Calculated properties

Q: What does rMS-RPBEl give for GeLiRuTa [#216]?
A: The V/N is 14 A^3/atom.

Q: What does hybrid DFT (HSE06) give for Ca3Cl3S2SeTl3 [#8] (-1% [100] uniaxial strain)?
A: The computed band gap is 3.2 eV.

Task: estimate the DD-r²SCANH result for Cl3HgINa2 [#1] (in the Ag2HgCl3I lattice).
Answer: computed lowest direct bandgap 5.208 eV

Task: estimate the hybrid DFT (HSE06) result for CdIn2O6Sn [#146].
Answer: computed band gap 2.6 eV

Task: estimate the r²SCAN+rVV10 result for Al2Ge2La [#164].
Answer: average DOS within approximately ±0.2 eV of the Fermi level 0.350 states/eV per atom

Task: estimate the WC result for AgCa2Y [#99].
Answer: average DOS within approximately ±0.2 eV of the Fermi level 1.095 states/eV per atom and average Fermi velocity 2.495 10⁵ m/s

Task: estimate the DFT (r2SCAN) result for Rh2Ru [#71].
Answer: ρ 12.42 g/cm³, nearest-neighbor distance averaged over all atoms 2.656 angstrom, lattice parameter a 2.682 angstrom, lattice constant b 3.796 angstrom, unit cell dimension c 8.063 angstrom and mean distance between the ruthenium site and the 12 closest atoms 2.681 angstrom

Q: What does PET-OMAD-S (machine-learned potential) give for Al2CaLaSi2 [#164]?
A: The V/N is 22 A^3/atom.

Q: What does hybrid DFT (HSE06) give for AlGaLa [#194]?
A: The average DOS within approximately ±0.2 eV of the Fermi level is 0.436 states/eV per atom, the shear modulus (VRH average) is 56.94 GPa, the isotropic Young's modulus in the Voigt–Reuss–Hill (VRH) scheme is 133.7 GPa, the C11 is 164.4 GPa, the C12 is 36.31 GPa and the C13 is 32.26 GPa.

Task: estimate the DFT (r2SCAN) result for ZrTiN2 [R-3m].
Answer: average DOS within approximately ±0.2 eV of the Fermi level 0.393 states/eV per atom, average Fermi velocity 6.736 10⁵ m/s, ħω_p (directional average) 7.429 eV, in-plane Drude plasma frequency 7.322 eV, c-axis Drude plasma frequency 7.637 eV and ρ0λ averaged over transport directions 7.052 10⁻¹⁶ Ω m²

Q: What does DFT-PBEsol give for AgS2Y [#10]?
A: The Debye temperature from elastic constants is 258.3 K.

Task: estimate the DFT-PBEsol result for Ba2CuGa2Zn [#187].
Answer: frequency of the lowest Γ-point optical mode (negative values denote imaginary frequencies) 47.37 1/cm, basal-plane ρe-ph at 300 K 70.54 uOhm cm, electron-phonon coupling constant λ 0.998 and mean free path le of conduction electrons at 300 K 2.035 nm